DFT results

We ran r2SCAN+rVV10 on adsorbed BF<sub>3</sub> on a bare monoclinic HfO<sub>2</sub> (001) surface (coverage 0.95 per nm², intact) (remark: partly dissociated, with a bond stretched by over 18%; the surface is metastable, as it has a lower form; at best metastable, as a reacted form is lower in r2SCAN+rVV10; a bond of the surface opens) and found that its total Bader charge summed over the adsorbate atoms, net of nuclear charge is 0.00 e and its adsorption-induced vacuum level shift is 0.58 eV. We ran rev-vdW-DF2 on NH<sub>3</sub>* on N(CH<sub>3</sub>)<sub>2</sub>-precovered Mo(321), 3.6 N(CH<sub>3</sub>)<sub>2</sub> nm⁻² (1.11 nm² cell) and found that its q<sub>Bader</sub>(ads) is 0.02 e, its ΔΦ<sub>ads</sub> is -0.24 eV and its ω<sub>max</sub> of the adsorbate (harmonic) is 3439 cm-1. We ran rev-vdW-DF2 on Ni(Me-amd) adsorbed on Si-terminated NiSi2(111) precovered with 15.6 Ni per nm² (1.15 nm² cell, Me-amd: N,N'-dimethylacetamidinate) and found that its q<sub>Bader</sub>(ads) is -0.16 e, its ΔΦ<sub>ads</sub> is -0.96 eV and its ω<sub>max</sub> of the adsorbate (harmonic) is 3057 cm-1. We ran rev-vdW-DF2 on acac adsorbed on Al-terminated RuAl(100) precovered with 7.4 Al per nm² (1.61 nm² cell, acac: acetylacetonate) and found that its q<sub>Bader</sub>(ads) is -2.57 e, its ΔΦ<sub>ads</sub> is -0.42 eV and its ω<sub>max</sub> of the adsorbate (harmonic) is 3067 cm-1. We ran rev-vdW-DF2 on CCCHCHCC/Ir(100) and found that its q<sub>Bader</sub>(ads) is -1.00 e, its change in work function due to adsorption of one adsorbate per 1.19 nm² is -0.58 eV and its ω<sub>max</sub> of the adsorbate (harmonic) is 3046 cm-1. When the cyclo[C(CH<sub>3</sub>)CH<sub>2</sub>CH<sub>2</sub>CH<sub>2</sub>CH<sub>2</sub>] surface species on rhodium (100) is calculated with rev-vdW-DF2, the q<sub>Bader</sub>(ads) is -0.03 e, the change in work function due to adsorption of one adsorbate per 1.16 nm² is -0.86 eV and the ω<sub>max</sub> of the adsorbate (harmonic) is 2991 cm-1. When Al(C<sub>2</sub>H<sub>5</sub>)<sub>3</sub> on the Al/Ir-terminated IrAl(110) surface at an initial Ir adatom coverage of 15.6 nm⁻² (1.02 nm² cell) is calculated with rev-vdW-DF2 (remark: a bond is so stretched that an adsorbate may be little more than its pieces; an adsorbed state may be short-lived; it may split as it lands), the q<sub>Bader</sub>(ads) is 1.10 e, the ΔΦ<sub>ads</sub> is -1.06 eV and the ω<sub>max</sub> of the adsorbate (harmonic) is 2993 cm-1. When SiH3N(CH3)2 adsorbed on Ru/Si-terminated CsCl-type RuSi(110) precovered with 6.2 CO per nm² (0.97 nm² cell) is calculated with rev-vdW-DF2 (remark: the surface itself rearranges; an adsorbed state may be short-lived), the q<sub>Bader</sub>(ads) is 0.02 e, the ΔΦ<sub>ads</sub> is -1.15 eV and the ω<sub>max</sub> of the adsorbate (harmonic) is 3072 cm-1. When cyclo[CH(SiH)CHCHCHCH] adsorbed on Mo/Si-terminated tetragonal MoSi2(110) is calculated with rev-vdW-DF2, the q<sub>Bader</sub>(ads) is -1.43 e, the change in work function due to adsorption of one adsorbate per 1.25 nm² is -0.27 eV and the ω<sub>max</sub> of the adsorbate (harmonic) is 3074 cm-1. When AlI<sub>3</sub> on Al/Ni-terminated NiAl(110) with 3.2 preadsorbed CH<sub>2</sub>CHCH<sub>2</sub> per nm² (0.94 nm² cell) is calculated with rev-vdW-DF2 (remark: the layer rearranges into a higher form than its reference, and a lower one may exist), the q<sub>Bader</sub>(ads) is -0.08 e, the ΔΦ<sub>ads</sub> is 1.19 eV and the ω<sub>max</sub> of the adsorbate (harmonic) is 314 cm-1. When SiH2(NEt2)2 adsorbed on chlorinated rutile TiO2(110), with 2.6 terminal Cl and 2.6 bridging Cl per nm² (coverage 0.44 per nm², intact) is calculated with r2SCAN+rVV10 (remark: the gap nearly closes, so it's sensitive to the cell and method; at best metastable, as a reacted form is lower in r2SCAN+rVV10), the total Bader charge summed over the adsorbate atoms, net of nuclear charge is 0.22 e and the adsorption-induced vacuum level shift is -0.62 eV. We ran rev-vdW-DF2 on Ru(dmbd)(CO)3 adsorbed on Ru(10-15) precovered with 5.9 O per nm² (1.69 nm² cell, dmbd: 2,3-dimethylbutadiene) (remark: the search may have missed a lower arrangement of the layer) and found that its q<sub>Bader</sub>(ads) is -0.96 e, its ΔΦ<sub>ads</sub> is -0.84 eV and its ω<sub>max</sub> of the adsorbate (harmonic) is 3109 cm-1. We ran rev-vdW-DF2 on atomic H adsorbate on Si-terminated IrSi(011), indexed with b < a < c, with a preadsorbed Ir density of 19.1 per nm² (1.57 nm² cell) and found that its q<sub>Bader</sub>(ads) is -0.03 e, its ΔΦ<sub>ads</sub> is -0.02 eV and its ω<sub>max</sub> of the adsorbate (harmonic) is 2199 cm-1. We ran rev-vdW-DF2 on cyclo[C(CCH2)CHCHCHCH] adsorbed on Ni-terminated δ-Ni2Si(100) (axes b < a < c) precovered with 15.3 Si per nm² (1.05 nm² cell) (remark: the surface itself rearranges) and found that its q<sub>Bader</sub>(ads) is -2.45 e, its ΔΦ<sub>ads</sub> is -0.53 eV and its ω<sub>max</sub> of the adsorbate (harmonic) is 3127 cm-1. We ran rev-vdW-DF2 on Al(CH<sub>3</sub>)<sub>2</sub> on Al/Rh-terminated RhAl(110) with 3.0 preadsorbed CH<sub>2</sub>CHCH<sub>2</sub> per nm² (1.01 nm² cell) and found that its q<sub>Bader</sub>(ads) is 0.48 e, its ΔΦ<sub>ads</sub> is 0.31 eV and its ω<sub>max</sub> of the adsorbate (harmonic) is 3032 cm-1. When WF<sub>6</sub> on the GaN(0001) surface with three F atoms per four top-layer Ga (coverage 0.95 per nm², intact) is calculated with r2SCAN+rVV10 (remark: the slab has an unscreened polarization field; a bond of the surface opens), the total Bader charge summed over the adsorbate atoms, net of nuclear charge is -0.04 e and the adsorption-induced vacuum level shift is -0.53 eV. When atomic Cl adsorbed on Si-terminated MnP-type RhSi(011) (axes b < a < c) precovered with 4.4 CH2CHCH2 per nm² (1.58 nm² cell) is calculated with rev-vdW-DF2 (remark: the layer rearranges into a higher form than its reference, and a lower one may exist), the q<sub>Bader</sub>(ads) is -0.73 e, the ΔΦ<sub>ads</sub> is 0.03 eV and the ω<sub>max</sub> of the adsorbate (harmonic) is 275 cm-1. When acetylacetone (enol) adsorbed on fluorinated bixbyite Y2O3(111), with 9.3 F per nm² (coverage 0.52 per nm², intact) is calculated with r2SCAN+rVV10 (remark: one of several forms of this termination; at best metastable, as a reacted form is lower in r2SCAN+rVV10), the total Bader charge summed over the adsorbate atoms, net of nuclear charge is -0.24 e and the adsorption-induced vacuum level shift is 0.01 eV. We ran r2SCAN+rVV10 on BF<sub>3</sub> on unpassivated InP(110) (coverage 0.68 per nm², intact) and found that its total Bader charge summed over the adsorbate atoms, net of nuclear charge is -0.37 e and its adsorption-induced vacuum level shift is 0.35 eV. When SiH<sub>2</sub>CH<sub>3</sub> adsorbate on CoSi<sub>2</sub>(111) (Si termination) precovered with diisopropylacetamidinate at 1.3 nm⁻² (1.49 nm² cell, iPr-amd: N,N'-diisopropylacetamidinate) is calculated with rev-vdW-DF2, the q<sub>Bader</sub>(ads) is -0.05 e, the ΔΦ<sub>ads</sub> is -0.22 eV and the ω<sub>max</sub> of the adsorbate (harmonic) is 3028 cm-1. We ran r2SCAN+rVV10 on HNMe2 adsorbed on amorphous Si3N4 with 4.3 F and 4.3 NH per nm² (coverage 0.86 per nm², intact) (remark: one small patch, and a learned potential made the glass; the surface is metastable, as it has a lower form) and found that its total Bader charge summed over the adsorbate atoms, net of nuclear charge is 0.03 e and its adsorption-induced vacuum level shift is -0.75 eV. When SiMe3(NMe2) adsorbed on Ge(100)-(2×1), with one SH and one H on each dimer, and every SH on the same side of the row (coverage 0.78 per nm², intact) is calculated with r2SCAN+rVV10 (remark: at best metastable, as a reacted form is lower in r2SCAN+rVV10), the total Bader charge summed over the adsorbate atoms, net of nuclear charge is 0.10 e and the adsorption-induced vacuum level shift is -0.66 eV.